Simulation summary

When a C atom (in a molecule with no bond to the surface; bonded to 3 H and C; one of 6 alike) of intact adsorbed Mo(NtBu)2(NMe2)2 on α-cristobalite SiO2(101) with OSiMe3 and OH coverages of 2.4 and 2.4 nm⁻² (surface coverage 0.61 nm⁻²) is calculated with HSE06 ΔSCF on r2SCAN+rVV10 geometries (remark: not checked against measurements; one of several forms of this termination), the core-level C 1s binding-energy shift (relative to C bonded to 3 H and C in gaseous Mo(NtBu)2(NMe2)2) is -0.60 eV.
When a C atom (bonded to H and 2 C) of intact adsorbed 2,2,6,6-tetramethyl-3,5-heptanedione (enol) on hydroxylated (-111) surface of monoclinic HfO2 with 2.3 terminal and 2.3 bridging OH groups per nm² (surface coverage 0.57 nm⁻²) is calculated with r2SCAN ΔSCF on r2SCAN+rVV10 geometries (remark: not checked against measurements; at best metastable, as a reacted form is lower), the core-level C 1s binding-energy shift (relative to C bonded to H and 2 C in gaseous Hthd) is 0.22 eV, the initial-state part of the C 1s shift (relative to C bonded to H and 2 C in gaseous Hthd) is 1.18 eV and the final-state (screening) part of the C 1s shift (relative to C bonded to H and 2 C in gaseous Hthd) is -0.96 eV.
When a C atom (bonded to 3 H and As; one of 3 alike) of intact adsorbed AsMe3 on clean Cu(111) surface (surface coverage 1.14 nm⁻²) is calculated with PBEsol ΔSCF on r2SCAN+rVV10 geometries (remark: not checked against measurements; the hole is probably overscreened in this small cell), the core-level C 1s binding-energy shift (relative to C bonded to 3 H and As in gaseous AsMe3, after adding the adsorbate-free surface's work function) is -0.54 eV.
We ran HSE06 ΔSCF on r2SCAN+rVV10 geometries on a C atom (bonded to H and 2 C, and to Al of the surface; one of 2 alike) of adsorbed HfCp(NMe2)3 (with a ligand detached from its metal) on clean AlN(10-10) (surface coverage 0.59 nm⁻²) (remark: not checked against measurements; partly dissociated, with a bond stretched by over 18%; at best metastable, as a reacted form is lower) and found that its C 1s ΔBE relative to C bound to H, 2 C and Hf in gaseous CpHf[N(CH3)2]3 is -0.58 eV.
When a C atom (bonded to 4 Si at 1.86 to 1.90 Å; 2.3 Å from the defect's centre; 3.7 Å into the 4H-SiC from the interface) at interstitial H (charge -1; 5.5 Å into the 4H-SiC from the interface) in a stack of SiO2 on (1-100) 4H-SiC is calculated with r2SCAN ΔSCF on HSE06 geometries (remark: atoms' shifts narrowly missed their lab check; one small model of the interface), the change in the same atom's C 1s binding energy on introducing the defect is -0.74 eV.
When a C atom (in C11H10Co2O5; bonded to O and Co; C-O 1.14 Å, C-Co 1.75 Å) of the adsorbed product of the step CCTBA → CO* + C11H10Co2O5* (CCTBA dissociates at its Co-C bond) on clean Pt(111) surface (surface coverage 0.94 nm⁻²) is calculated with r2SCAN ΔSCF on r2SCAN+rVV10 geometries (remark: not checked against measurements; the program warned about the relaxation's electronic state; the product may have lower forms), the core-level C 1s binding-energy shift (relative to C bonded to O and Co in gaseous CCTBA, a mean over 6 such atoms, after adding the adsorbate-free surface's work function) is -1.64 eV, the initial-state part of the C 1s shift (relative to C bonded to O and Co in gaseous CCTBA, a mean over 6 such atoms, after adding the adsorbate-free surface's work function) is 0.64 eV and the final-state (screening) part of the C 1s shift (relative to C bonded to O and Co in gaseous CCTBA, a mean over 6 such atoms, after adding the adsorbate-free surface's work function) is -2.28 eV.
When a C atom (bonded to H, N and C; one of 2 alike) of intact adsorbed pyridine on hydroxylated anatase TiO2(001), with 4.7 terminal OH per nm² (coverage 0.78 per nm²) is calculated with r2SCAN ΔSCF on r2SCAN+rVV10 geometries (remark: not checked against measurements; the real surface's full reconstruction is left out), the C 1s CLS vs. C bound to H, N and another C in gas-phase C5H5N is -0.11 eV, the initial-state part of the C 1s shift (relative to C bonded to H, N and C in gaseous pyridine) is 1.21 eV and the final-state (screening) part of the C 1s shift (relative to C bonded to H, N and C in gaseous pyridine) is -1.32 eV.
We ran PBEsol ΔSCF on r2SCAN+rVV10 geometries on a C atom (bonded to H and 2 C, and to Ru of the surface; C-C 1.45 to 1.53 Å, C-surface Ru 2.18 Å; one of 2 alike) of intact adsorbed CpH on Ru(0001)-p(2×2)-O (θ = 1/4, hcp sites) (surface coverage 0.99 nm⁻²) (remark: not checked against measurements; a bond of the surface opens) and found that its core-level C 1s binding-energy shift (relative to C bonded to H and 2 C in gaseous CpH, a mean over 2 such atoms, after adding the adsorbate-free surface's work function) is -1.32 eV.
When a C atom (in C12H30HfN3; bonded to 3 H and C; one of 6 alike) of reacted Hf(NEt2)4 (split into C12H30HfN3 (on O) and C4H10N (on Mo)) on Mo(110) with half a monolayer of O adsorbed at three-fold hollows in a (2×1) pattern (surface coverage 0.55 nm⁻²) is calculated with RPBE ΔSCF on r2SCAN+rVV10 geometries (remark: not checked against measurements; other products may be lower), the core-level C 1s binding-energy shift (relative to C bonded to 3 H and C in gaseous Hf(NEt2)4, after adding the adsorbate-free surface's work function) is -0.43 eV.
We ran PBEsol ΔSCF on r2SCAN geometries on a complex of a substitutional Sc impurity at the Si site and a substitutional Ti impurity at the Si site (Sc(Si)–Ti(Si)) in 4H-silicon carbide (4H polytype, charge -1, on the Si site with 4 C at 1.88 to 1.89 Å, atom: C with 2 Si at 1.81 to 1.82 Å, 1 Ti at 1.92 Å and 1 Sc at 2.10 Å, 1.9 Å from the defect) (remark: such values missed their lab check) and found that its C 1s BE shift referenced to the same crystallographic site in the pristine host is -1.49 eV and its C 1s core-level binding energy shift relative to the average over C sites in the perfect crystal is -1.52 eV.
We ran HSE06 ΔSCF on r2SCAN+rVV10 geometries on a C atom (in C5H7O2; bonded to 3 H and C; one of 2 alike) of reacted acetylacetone (enol) (split into C5H7O2 (on Al) and H (on O)) on clean α-Al2O3(1-102) (surface coverage 0.82 nm⁻²) (remark: not checked against measurements; other products may be lower) and found that its core-level shift of C 1s with respect to the C bonded to 3 H and C in gaseous acetylacetone, averaged over 2 such atoms is -0.64 eV.
When a C atom (bonded to H, O and C, and to 2 W of the surface) of intact adsorbed butanal on bare W(110) (coverage 0.88 per nm²) is calculated with PBEsol ΔSCF on r2SCAN+rVV10 geometries (remark: not checked against measurements), the core-level C 1s binding-energy shift (relative to C bonded to H, O and C in gaseous butanal, after adding the adsorbate-free surface's work function) is -2.79 eV.
We ran HSE06 ΔSCF on r2SCAN+rVV10 geometries on a C atom (in C11H20O2; bonded to 3 H and C; one of 6 alike) of reacted 2,2,6,6-tetramethyl-3,5-heptanedione (enol) (inserted into a surface Si-N bond) on non-crystalline Si3N4 functionalized with NH2 at 4.3 groups/nm² and NH at 4.3 groups/nm² (surface coverage 0.43 nm⁻²) (remark: not checked against measurements; one small patch, and a learned potential made the glass; the surface is metastable, as it has a lower form; other products may be lower) and found that its core-level C 1s binding-energy shift (relative to C bonded to 3 H and C in gaseous Hthd, a mean over 6 such atoms) is -1.77 eV.
We ran r2SCAN ΔSCF on r2SCAN+rVV10 geometries on a C atom (bonded to H, N and C; one of 2 alike) of intact adsorbed pyridine on bare In0.5Ga0.5As(110) (coverage 0.69 per nm²) (remark: not checked against measurements; the alloy is an ordered stand-in; less sure, as electrons probably drifted into a level that the hole pulls down) and found that its C 1s CLS vs. C bound to H, N and another C in gas-phase C5H5N is -0.45 eV and its final-state (screening) part of the C 1s shift (relative to C bonded to H, N and C in gaseous pyridine) is -2.14 eV.
We ran HSE06 ΔSCF on r2SCAN+rVV10 geometries on a C atom (in C8H21N2Si; bonded to 3 H and C; one of 6 alike) of reacted SiH2(NHtBu)2 (split into C8H21N2Si (on Si) and H (on Si)) on bare Si(100) slab with p(2×2) dimer buckling (surface coverage 0.42 nm⁻²) (remark: not checked against measurements; other products may be lower) and found that its core-level C 1s binding-energy shift (relative to C bonded to 3 H and C in gaseous SiH2(NHtBu)2) is -0.18 eV.
We ran PBEsol ΔSCF on r2SCAN+rVV10 geometries on a C atom (in CH3; bonded to 3 H, and to Zn of the surface) of reacted AlMe3 (split into C2H6Al (on O) and CH3 (on Zn)) on hydroxylated wurtzite ZnO(0001) (5.6 bridging OH/nm²) (surface coverage 0.92 nm⁻²) (remark: not checked against measurements; the slab has an unscreened polarization field; other products may be lower) and found that its C 1s CLS (reference: C bonded to 3 H and Al in TMAl gas) is -2.98 eV.